Q: What does PBEsol give for Li3AsSSe3 [Cm]?
A: The mean bond length between the Li site and its 4 nearest neighbours is 2.514 Å.

Q: What does HSE06 give for lithium trichlorostannate [Pm]?
A: The mean bond length between the Li site and its 4 nearest neighbours is 2.392 Å.

Q: What does PBEsol give for Li2Ni2TeO6 [C2/m] (remark: not the ground state)?
A: The mean bond length between the Li site and its 4 nearest neighbours is 2.144 Å.

Task: estimate the HSE06 result for Li2CdSiS3Te [Cm].
Answer: mean bond length between the Li site and its 4 nearest neighbours 2.504 Å